Calculated properties

Calculations on ZrTa$_{2}$Sn in Cmcm with r²SCAN yield a Drude plasma energy ħΩ_p of 3.91 eV, an rms electron group velocity at E$_{F}$ of 4.60 ×10⁵ m/s, a ρλ of 15.7 ×10⁻¹⁶ Ω m², an ω$_{p}$,min of 2.31 eV, a highest plasma frequency ω$_{p}$ in any direction of 4.86 eV and a resistivity scaling figure of merit ρλ for the best axis of 10.2 ×10⁻¹⁶ Ω m².